DFT results

1. the reaction (Cp)* + O* → cyclo[CCHCHCHCH]* + OH* on Ru(10-11): rev-vdW-DF2 C-H distance in the transition state (breaking bond) 1.45 Å, H-O distance in the transition state (forming bond) 1.19 Å, magnitude of the transition state's imaginary frequency (rigid slab) 1297 cm-1, net Bader charge on the adsorbate in the transition state -1.14 e, zero-point correction to the forward barrier -0.10 eV
2. dissociation of adsorbed CH$_3$N(C)CH$_3$ into adsorbed CH$_3$N(C)CH$_2$ and H on Rh(111): rev-vdW-DF2 C-H distance in the transition state (breaking bond) 1.53 Å, magnitude of the transition state's imaginary frequency (rigid slab) 921 cm-1, net Bader charge on the adsorbate in the transition state -0.12 e, zero-point correction to the forward barrier -0.18 eV